Computed values

At the HSE level, Na4BaP2 (R-3m, #166) shows a calculated energy band gap of 1.57 eV.
According to HISS, BaAg3Ge (I4mm, #107) has a calculated energy band gap of 0.00 eV.
According to HSE, BaTiN2 (I-42d) has a calculated energy band gap of 2.75 eV.
At the PBEsol+DMFT level, TaOsFeZn (Imm2, #44) shows a calculated energy band gap of 0.00 eV.
At the HSE level, Ti2WMoC4 (P2/m, #10) shows a calculated energy band gap of 0.00 eV.
At the PBEsol+DMFT level, ZrTi2InB (P4/mmm, #123) shows a calculated energy band gap of 0.00 eV.
At the r²SCAN level, In3Al3P2Sb4 (P3m1, #156) (at 1.5 GPa) shows a calculated energy band gap of 0.00 eV.
According to r²SCAN+D3(BJ), 1T-vanadium diselenide (+0.8% biaxial strain in the (0001) plane) has a calculated energy band gap of 0.00 eV.
According to DD-r²SCANH, KRhO2 (Fd-3m, #227) has a calculated energy band gap of 3.05 eV.
At the M08-HX level, strontium arsenide (Sr3As2) (P-3m1, #164) shows a calculated energy band gap of 2.89 eV.
At the r²SCAN level, AgCu2InSe4 (I-42m, #121) shows a calculated energy band gap of 0.00 eV.
At the HSE03 level, fluorite-type PtSn2 (Fm-3m, #225) shows a calculated energy band gap of 0.00 eV.
According to r²SCAN+rVV10, InGa3PSb3 (P3m1) (-3% uniaxial strain along [1-100]) has a calculated energy band gap of 0.00 eV.
At the HSE level, NbNi3 (Pmmn) (-0.8% biaxial strain in the (010) plane) shows a calculated energy band gap of 0.00 eV.
According to HSE, InGaSTe2 (Cc, #9) has a calculated energy band gap of 2.15 eV.
At the r²SCAN+rVV10 level, NiSe6Br2 (P-1, #2) shows a calculated energy band gap of 0.77 eV.
At the HSE level, Pb2SnS3 (Imm2) shows a calculated energy band gap of 0.15 eV.
At the LDA level, RbNaO6 (C2/m, #12) shows a calculated energy band gap of 0.00 eV.
According to HSE, Ge3S5Se (Cm, #8) has a calculated energy band gap of 0.96 eV.
At the HSE level, TaW2Ti (Imm2, #44) shows a calculated energy band gap of 0.00 eV.
According to r²SCANh, K2LiGaF6 (Fm-3m, #225) has a calculated energy band gap of 8.64 eV.
At the sX-LDA level, Ba2InO3Cl (P4/nmm) shows a calculated energy band gap of 3.11 eV.
According to PBEsol+DMFT, Ni2Ge3O8 (C2/m, #12) has a calculated energy band gap of 4.38 eV.
At the HSE12s level, GaAl3N3As (P3m1, #156) (-2.4% biaxial strain in the (0001) plane) shows a calculated energy band gap of 0.00 eV.